{"compound": "AlAu2InPd2Ti2", "space_group": "P-4m2", "system": "neutral antisite aluminum on the palladium sublattice, 32-atom host supercell, chemical potentials taken from the elemental phases", "method": "hybrid DFT (HSE06)", "remark": "doubtful: it includes the strain energy of another functional's geometry", "formation energy [eV]": 1.43}
{"compound": "Al8CaNi4", "space_group": "C2/m", "system": "neutral aluminum vacancy (10-fold site), 26-atom host supercell, chemical potentials taken from the elemental phases", "method": "hybrid DFT (HSE06)", "remark": "doubtful: it includes the strain energy of another functional's geometry", "formation energy [eV]": 2.24}
{"compound": "P2Pd2Zr", "space_group": "P-3m1", "system": "neutral interstitial carbon atom, 30-atom host supercell, chemical potentials taken from the elemental phases", "method": "PET-OMat-S (machine-learned potential)", "formation energy [eV]": 2.43}
{"compound": "AlBa4Zn", "space_group": "P4/mmm", "system": "neutral interstitial argon atom, 24-atom host supercell, chemical potentials taken from the elemental phases", "method": "DFT-PBEsol", "formation energy [eV]": 1.54}
{"compound": "Ga2Hf5N3", "space_group": "R-3m", "system": "neutral hafnium vacancy (site 3 of 3), 40-atom host supercell, chemical potentials taken from the elemental phases", "method": "BEEF-vdW", "remark": "doubtful: it includes the strain energy of another functional's geometry", "formation energy [eV]": 2.39}
{"compound": "BrH2Lu", "system": "neutral lutetium vacancy in a sheet, 32-atom host supercell, chemical potentials taken from the elemental phases", "method": "hybrid DFT (HSE06)", "remark": "doubtful: it includes the strain energy of another functional's geometry", "formation energy [eV]": 6.81}
{"compound": "TaTe5", "space_group": "Cmcm", "system": "neutral antisite tantalum on the tellurium sublattice (2-fold site), Ta-rich case, periodic cell with 36 atoms", "method": "r2SCAN+D3(BJ)", "remark": "doubtful", "formation energy [eV]": 1.29}
{"compound": "CGe5Si6", "space_group": "C222", "system": "neutral germanium vacancy (site 2 of 3), 24-atom host supercell, chemical potentials taken from the elemental phases", "method": "MS-PBEl", "remark": "doubtful: it includes the strain energy of another functional's geometry", "formation energy [eV]": 3.40}
{"compound": "Al3Ir2NiTi3", "space_group": "P-62m", "system": "neutral antisite aluminum on the titanium sublattice, 27-atom host supercell, chemical potentials taken from the elemental phases", "method": "hybrid DFT (HSE06)", "remark": "doubtful: it includes the strain energy of another functional's geometry", "formation energy [eV]": 0.65}
{"compound": "NbSbZr", "space_group": "I4/mmm", "system": "neutral antimony vacancy, 30-atom host supercell, chemical potentials taken from the elemental phases", "method": "DFT (r2SCAN)", "formation energy [eV]": 4.23}
{"compound": "AgCl6Sn2Tl", "space_group": "P1", "system": "neutral tin vacancy (6-fold site), 30-atom host supercell, chemical potentials taken from the elemental phases", "method": "DFT (r2SCAN)", "remark": "doubtful: it includes the strain energy of another functional's geometry", "formation energy [eV]": 1.29}
{"compound": "LiRhSbSc", "space_group": "F-43m", "system": "neutral antisite rhodium on the lithium sublattice, 64-atom host supercell, chemical potentials taken from the elemental phases", "method": "MACE-MPA-0 (machine-learned potential)", "formation energy [eV]": 0.74}